Crystal	System	Method	Remark	Result
gas-phase protolysis Ti(NH2)2CpCl + NH3 → Ti(NH2)3Cp + HCl	-	ωB97M-V//ωB97X-D3(BJ)	this method missed its lab check on activation energies; the saddle lies below the separated products; a lower saddle may exist	298 K activation enthalpy for the singlet channel measured from the separated-reactant asymptote 92.2 kJ mol⁻¹
gas-phase reaction MoBr4 + HCl → MoBr3Cl + HBr	-	PBE0-D3(BJ)//ωB97X-D3(BJ)	the same calculation in ωB97M-V missed its lab check on activation energies; part of the path wasn't followed, so the barrier may be higher	activation enthalpy at 298 K relative to the separated reactants on the triplet surface 54.5 kJ mol⁻¹
the gas-phase protolysis Ta(CH3)3Cl2 + HBr → Ta(CH3)2BrCl2 + CH4	-	r2SCAN-D4//ωB97X-D3(BJ)	the same calculation in ωB97M-V missed its lab check on activation energies	298 K activation enthalpy for the singlet channel measured from the separated-reactant asymptote 13.5 kJ mol⁻¹
gas-phase ligand exchange MoHCp(CO)3 + Al(CH3)3 → Mo(CH3)Cp(CO)3 + AlH(CH3)2	-	PBE0-D3(BJ)//ωB97X-D3(BJ)	not checked against measurements	298 K activation enthalpy for the singlet channel measured from the separated-reactant asymptote 169.1 kJ mol⁻¹
abstraction SiH3N(CH3)2(g) + CF3(g) → SiH2N(CH3)2(g) + CHF3(g)	-	ωB97M-V//ωB97X-D3(BJ)	this method missed its lab check on activation energies	ΔH‡(298 K) relative to separated reactants on the doublet surface 10.6 kJ mol⁻¹
gas-phase ligand exchange TiHCpCl2 + SiH4 → TiH2CpCl + SiH3Cl	-	PBE0-D3(BJ)//ωB97X-D3(BJ)	not checked against measurements; the saddle lies below the separated products	298 K activation enthalpy for the singlet channel measured from the separated-reactant asymptote 75.5 kJ mol⁻¹
gas-phase silylation MoHCp(CO)3 + SiH4 → MoH(SiH3)(CO)3 + CpH	-	r2SCAN-D4//ωB97X-D3(BJ)	not checked against measurements; the saddle lies below the separated products; a lower saddle may exist	298 K activation enthalpy for the singlet channel measured from the separated-reactant asymptote 199.0 kJ mol⁻¹
gas-phase reaction Al(C2H5)F2 + HF → AlF3 + C2H6	-	CCSD(T)//ωB97X-D3(BJ)	the same calculation in ωB97M-V missed its lab check on activation energies	298 K activation enthalpy for the singlet channel measured from the separated-reactant asymptote -19.5 kJ mol⁻¹
protolysis reaction TaCl5(g) + CH3C(O)OH(g) → Ta(CH3C(O)O)Cl4(g) + HCl(g)	-	PBE0-D3(BJ)//ωB97X-D3(BJ)	the same calculation in ωB97M-V missed its lab check on activation energies; part of the path wasn't followed, so the barrier may be higher	298 K activation enthalpy for the singlet channel measured from the separated-reactant asymptote -1.6 kJ mol⁻¹
gas-phase oxidative addition Rh(EtCp)(CO) + HF → RhH(EtCp)F(CO)	-	PBE0-D3(BJ)//ωB97X-D3(BJ)	the same calculation in ωB97M-V missed its lab check on activation energies	298 K activation enthalpy for the singlet channel measured from the separated-reactant asymptote 7.2 kJ mol⁻¹
the gas-phase protolysis Ta((CH3)3CN)(N(CH3)2)3 + H2O2 → Ta((CH3)3CN)(N(CH3)2)2(OOH) + HN(CH3)2	-	ωB97M-V//ωB97X-D3(BJ)	this method missed its lab check on activation energies; part of the path wasn't followed, so the barrier may be higher	298 K activation enthalpy for the singlet channel measured from the separated-reactant asymptote -38.2 kJ mol⁻¹
gas-phase reaction InF3 + CH3SH → In(CH3S)F2 + HF	-	PBE0-D3(BJ)//ωB97X-D3(BJ)	the same calculation in ωB97M-V missed its lab check on activation energies; the saddle lies below the separated products	298 K activation enthalpy for the singlet channel measured from the separated-reactant asymptote -77.9 kJ mol⁻¹
oxidative addition reaction RhCl3 + H2O → RhH(OH)Cl3 in the gas phase	-	PW6B95-D3(BJ)//ωB97X-D3(BJ)	the same calculation in ωB97M-V missed its lab check on activation energies; a ground state's spin is unsure	activation enthalpy at 298 K relative to the separated reactants on the triplet surface 125.7 kJ mol⁻¹
gas-phase reaction HfCpCl3 + B(OH)(OSiH3)2 → Hf(OB(OSiH3)2)Cl3 + CpH	second reactant: a molecular model of boron's hydroxyl; surface modeled: silica	PBE0-D3(BJ)//ωB97X-D3(BJ)	not checked against measurements; another of the model's groups binds in the highest saddle, which may lie too low; part of the path wasn't followed, so the barrier may be higher	298 K activation enthalpy for the singlet channel measured from the separated-reactant asymptote 59.6 kJ mol⁻¹
vapor-phase ligand metathesis of InH2F with SiH4 giving InH3 and SiH3F	-	r2SCAN-D4//ωB97X-D3(BJ)	not checked against measurements	298 K activation enthalpy for the singlet channel measured from the separated-reactant asymptote -4.6 kJ mol⁻¹
gas-phase abstraction Ir(EtCp)(CO)2 + O → Ir(cyclo[C(CH2CH2)CHCHCHCH])(CO)2 + OH	-	PW6B95-D3(BJ)//ωB97X-D3(BJ)	the same calculation in ωB97M-V missed its lab check on activation energies; the saddle lies below the separated products	activation enthalpy at 298 K relative to the separated reactants on the triplet surface -26.9 kJ mol⁻¹
gas-phase ligand exchange TaH3Cp2 + SiH3N(CH3)2 → TaH2(N(CH3)2)Cp2 + SiH4	-	ωB97M-V//ωB97X-D3(BJ)	not checked against measurements	298 K activation enthalpy for the singlet channel measured from the separated-reactant asymptote 129.8 kJ mol⁻¹
the gas-phase ligand exchange RhCl3 + SiH2I2 → RhCl2I + SiH2ClI	-	CCSD(T)//ωB97X-D3(BJ)	not checked against measurements; a ground state's spin is unsure; a lower saddle may exist; its basis overbinds saddles with such heavy atoms, so the barrier is probably too low	activation enthalpy at 298 K relative to the separated reactants on the triplet surface -41.7 kJ mol⁻¹
gas-phase reaction SbH2Et → SbH3 + C2H4	-	PBE0-D3(BJ)	not checked against measurements	one-step activation enthalpy at 298 K 236.2 kJ mol⁻¹; STS − S_reactants at 298 K and 1 bar, single step 3 J/(mol K)
the gas-phase protolysis Ga(C2H5)(OH)2 + H2O → Ga(OH)3 + C2H6	-	PBE0-D3(BJ)//ωB97X-D3(BJ)	the same calculation in ωB97M-V missed its lab check on activation energies	298 K activation enthalpy for the singlet channel measured from the separated-reactant asymptote 61.1 kJ mol⁻¹
gas-phase reaction SiHBr3 + H2 → SiH2Br2 + HBr	-	PW6B95-D3(BJ)//ωB97X-D3(BJ)	the same calculation in ωB97M-V missed its lab check on activation energies	298 K activation enthalpy for the singlet channel measured from the separated-reactant asymptote 217.9 kJ mol⁻¹
gas-phase reaction MoCp2 + Si(OH)(CH3)(OSiH3)2 → MoH(OSi(CH3)(OSiH3)2)Cp2	second reactant: a molecular model of a silanol beside a methyl; surface modeled: a low-k organosilicate	PW6B95-D3(BJ)//ωB97X-D3(BJ)	not checked against measurements	activation enthalpy at 298 K relative to the separated reactants on the triplet surface 71.1 kJ mol⁻¹
gas-phase reaction GeCl4 + HBr → GeBrCl3 + HCl	-	PW6B95-D3(BJ)//ωB97X-D3(BJ)	the same calculation in ωB97M-V missed its lab check on activation energies	298 K activation enthalpy for the singlet channel measured from the separated-reactant asymptote 126.7 kJ mol⁻¹
vapor-phase ligand metathesis of In(CH3)3 with SiF4 giving In(CH3)2F and SiF3CH3	-	PW6B95-D3(BJ)//ωB97X-D3(BJ)	not checked against measurements	298 K activation enthalpy for the singlet channel measured from the separated-reactant asymptote 54.3 kJ mol⁻¹